DFT results

- (0 0 1)-oriented TiO2 surface in Pmmn, No. 59: DFT (r2SCAN) surface energy per unit area 0.1 J/m^2 [experimental value: TiO2 (rutile, P42/mnm): mean surface energy = 2.2 J/m² (calorimetry)]
- Ga3AlSb4 in P-43m, No. 215: r²SCAN+rVV10 with the gap of HSE06, with independent particles max. principal optical refractive index extrapolated to zero photon energy 3.55, single-oscillator energy E0 3.2 eV
- Ag8BrCl in Amm2, No. 38: DFT (r2SCAN) density 7.82 g/cm3, signed distance to the hull of all other phases (positive above) 55 meV/atom, cohesive energy (E_coh) 2.72 eV per atom, D(EF) 0.19 per eV per atom
- La4SbO4Cl in Cmmm: DFT (r2SCAN) net magnetization 0.0 μ_B/atom
- ScIr3H in Pm-3m, No. 221: Meep, on r²SCAN polarization extinction ratio (PER) of the wire grid at 365 nm 43.8 dB, transmittance of the wire-grid polariser at a wavelength of 365 nm 63 %
- Mn2Co4InSn in R-3m, (10-17) surface: DFT (r2SCAN) surface energy per unit area 1.7 J/m^2
- MgFeP2O7 in P-1: r²SCAN+U (remark: without LO-TO splitting) highest Γ-point phonon frequency 1171 1/cm
- Zn4TeSe3 in P-43m, No. 215: r²SCAN+rVV10 LTC in the direction of easiest heat flow at 300 K from the phonon Boltzmann equation at the r2SCAN level 13.91 W/m·K, increase in lattice thermal conductivity on isotopic purification at 300 K (dispersion-corrected r2SCAN) 4.0 %
- Nb5Mo3 in Im-3m, No. 229, spin-orbit: if heavy: r²SCAN with the coupling to phonons linear specific heat coefficient γel (r2SCAN, incl. any SOC correction) 20.51 mJ/(mol K²)
- Fe5TiO9 in Cc, No. 9: r²SCAN with the gap of HSE06, with independent particles film extinction coefficient at 193 nm 1.33, thin-film refractive index (n) at λ = 193 nm 2.02
- LiHf3N4 in Pm-3m, No. 221: DFT (r2SCAN) rigidity modulus 194 GPa, Young's modulus 464 GPa
- PbGa4Ge3Sb4O24 in Pmm2, No. 25, temperature: 300, bands: hse06, carriers: electrons, doping: 19: strained cells' stresses (r²SCAN) longitudinal elastic constant supplied to AMSET 362 GPa
- (0 0 1)-oriented TeSe5 surface in P1, No. 1: r²SCAN+rVV10 surface energy per unit area 0.2 J/m^2
- Cu4Mn13Al11Te32 in P-4, No. 81: r²SCAN+rVV10 (remark: the magnetic order is undecided) net magnetization 0.1 μ_B/atom
- LaInSe2 in Amm2, No. 38: r²SCAN+rVV10 enthalpy of formation -1.6 eV per atom
- V2C in Pbcn: DFT (r2SCAN) rigidity modulus 125 GPa, Young's modulus 324 GPa